[PBE] Sc2CO in P-6m2: crystal density = 3.463 g/cm^3, nearest-neighbor distance averaged over all atoms = 2.198 angstrom, unit-cell parameter a = 3.807 angstrom, c lattice constant = 4.507 angstrom, avg. NN distance at the Sc site (4 neighbors) = 2.212 angstrom
[r²SCAN] dicopper tin trisulfide (Cu2SnS3) in Cm, Imm2-type ordering: crystal density = 4.739 g/cm^3, nearest-neighbor distance averaged over all atoms = 2.317 angstrom; vs observed: Cu2SnS3 (cubic, F-43m): density = 4.69 g/cm³ (X-ray density)
[PBEsol] TaGe2Sb in R3m: crystal density = 9.224 g/cm^3, nearest-neighbor distance averaged over all atoms = 2.635 angstrom, unit-cell parameter a = 3.672 angstrom, c lattice constant = 20.72 angstrom, avg. NN distance at the Ta site (7 neighbors) = 2.760 angstrom
[PBEsol] LaYO3 in R-3c: crystal density = 6.061 g/cm^3, nearest-neighbor distance averaged over all atoms = 2.244 angstrom, unit-cell parameter a = 6.017 angstrom, c lattice constant = 14.46 angstrom, avg. NN distance at the Y site (6 neighbors) = 2.231 angstrom
[PBE] MoPtSi in F-43m: crystal density = 10.21 g/cm^3, nearest-neighbor distance averaged over all atoms = 2.564 angstrom, unit-cell parameter a = 5.921 angstrom, avg. NN distance at the Pt site (8 neighbors) = 2.564 angstrom
[PBE] InLiO in P4/mmm: crystal density = 5.528 g/cm^3, nearest-neighbor distance averaged over all atoms = 2.180 angstrom, unit-cell parameter a = 3.028 angstrom, c lattice constant = 4.513 angstrom, avg. NN distance at the Li site (2 neighbors) = 2.141 angstrom
[PBEsol] fluorite-type cobalt disilicide, +1.6% equibiaxial strain in (001): crystal density = 5.036 g/cm^3, nearest-neighbor distance averaged over all atoms = 2.311 angstrom, shortest center-to-vertex distance in the Co coordination polyhedron = 2.311 angstrom, maximum distance from Co to its first-shell neighbors = 2.311 angstrom, out-of-plane strain normal to (001) = -1.902 %; vs observed: unstrained CoSi2 (cubic, Fm-3m): density = 4.95 g/cm³
[PBE] Ga6BSb7 in R3m: crystal density = 5.369 g/cm^3, nearest-neighbor distance averaged over all atoms = 2.600 angstrom, unit-cell parameter a = 4.306 angstrom, c lattice constant = 74.06 angstrom, avg. NN distance at the B site (4 neighbors) = 2.506 angstrom
[rev-vdW-DF2] ordered Mo0.5W0.5Te2 in P-6m2: crystal density = 8.608 g/cm^3, nearest-neighbor distance averaged over all atoms = 2.734 angstrom, unit-cell parameter a = 3.535 angstrom, c lattice constant = 14.09 angstrom, avg. NN distance at the W site (6 neighbors) = 2.737 angstrom
[LDA] CsTlF3 in Fm-3m, +2% equibiaxial strain in (001): crystal density = 6.267 g/cm^3, nearest-neighbor distance averaged over all atoms = 2.426 angstrom, shortest center-to-vertex distance in the Cs coordination polyhedron = 3.321 angstrom, maximum distance from Cs to its first-shell neighbors = 3.367 angstrom, out-of-plane strain normal to (001) = -0.944 %
[PBE] CuCo in P-6m2: crystal density = 8.865 g/cm^3, nearest-neighbor distance averaged over all atoms = 2.492 angstrom, unit-cell parameter a = 2.492 angstrom, c lattice constant = 4.266 angstrom, avg. NN distance at the Cu site (12 neighbors) = 2.532 angstrom
[PBEsol] GdLaO3 in P3m1: crystal density = 7.661 g/cm^3, nearest-neighbor distance averaged over all atoms = 2.335 angstrom, unit-cell parameter a = 3.810 angstrom, c lattice constant = 5.933 angstrom, avg. NN distance at the La site (4 neighbors) = 2.380 angstrom
[PBEsol] Fe15Co in Pm-3m, [001] axis strained uniaxially by -1%: crystal density = 8.534 g/cm^3, nearest-neighbor distance averaged over all atoms = 2.418 angstrom, shortest center-to-vertex distance in the Fe coordination polyhedron = 2.417 angstrom, maximum distance from Fe to its first-shell neighbors = 2.422 angstrom, mean transverse normal strain = 0.326 %
[PBE] Sr2ZrFeO6 in Fm-3m, [110] axis strained uniaxially by +1.6%: crystal density = 5.524 g/cm^3, nearest-neighbor distance averaged over all atoms = 2.092 angstrom, shortest center-to-vertex distance in the O coordination polyhedron = 1.885 angstrom, maximum distance from O to its first-shell neighbors = 2.085 angstrom, mean transverse normal strain = -0.413 %
[PBEsol] Hf5CoSn3 in P63/mcm: crystal density = 12.15 g/cm^3, nearest-neighbor distance averaged over all atoms = 2.750 angstrom, unit-cell parameter a = 8.510 angstrom, c lattice constant = 5.700 angstrom, avg. NN distance at the Co site (8 neighbors) = 2.621 angstrom
[PBEsol] Nb3Mo5 in C2/m: crystal density = 9.840 g/cm^3, nearest-neighbor distance averaged over all atoms = 2.720 angstrom, unit-cell parameter a = 10.53 angstrom, b = 8.919 angstrom, c lattice constant = 2.767 angstrom, lattice parameter β (conventional cell) = 99.89 deg
[PBE+D3(BJ)] SnTi2MoS8 in P3m1: crystal density = 4.166 g/cm^3, nearest-neighbor distance averaged over all atoms = 2.451 angstrom, unit-cell parameter a = 3.406 angstrom, c lattice constant = 22.49 angstrom, avg. NN distance at the Ti site (6 neighbors) = 2.420 angstrom
[PBE] SrScFeMnO6 in R3: crystal density = 4.942 g/cm^3, nearest-neighbor distance averaged over all atoms = 2.019 angstrom, unit-cell parameter a = 5.396 angstrom, c lattice constant = 13.56 angstrom, avg. NN distance at the Sc site (6 neighbors) = 2.168 angstrom
[r²SCAN] Pb3Hg2S5 in C2/m: crystal density = 8.038 g/cm^3, nearest-neighbor distance averaged over all atoms = 2.799 angstrom, unit-cell parameter a = 13.45 angstrom, b = 4.059 angstrom, c lattice constant = 10.09 angstrom, lattice parameter β (conventional cell) = 117.5 deg
[PBE] Ba2OCl2 in Cmmm: crystal density = 4.117 g/cm^3, nearest-neighbor distance averaged over all atoms = 2.880 angstrom, unit-cell parameter a = 5.259 angstrom, b = 14.97 angstrom, c lattice constant = 3.705 angstrom, avg. NN distance at the Cl site (12 neighbors) = 3.515 angstrom
[LDA] CsLuFeO3 in Imm2: crystal density = 8.008 g/cm^3, nearest-neighbor distance averaged over all atoms = 2.053 angstrom, unit-cell parameter a = 3.556 angstrom, b = 4.049 angstrom, c lattice constant = 11.86 angstrom, avg. NN distance at the Fe site (4 neighbors) = 1.990 angstrom
[PBEsol] PdWS4 in Imma: crystal density = 6.011 g/cm^3, nearest-neighbor distance averaged over all atoms = 2.383 angstrom, unit-cell parameter a = 6.518 angstrom, b = 7.264 angstrom, c lattice constant = 9.766 angstrom, avg. NN distance at the W site (6 neighbors) = 2.393 angstrom
[r2SCAN+D3(BJ)] hydrogen sulfide (H2S) in P42nm: crystal density = 1.324 g/cm^3, nearest-neighbor distance averaged over all atoms = 1.351 angstrom; vs observed: H2S (phase not stated): density = 1.12 g/cm³ (187.6 K, solid at melting point)
[PBE] HfVH3 in Cmcm: crystal density = 8.871 g/cm^3, nearest-neighbor distance averaged over all atoms = 1.857 angstrom, unit-cell parameter a = 3.494 angstrom, b = 11.13 angstrom, c lattice constant = 4.476 angstrom, avg. NN distance at the Hf site (8 neighbors) = 2.187 angstrom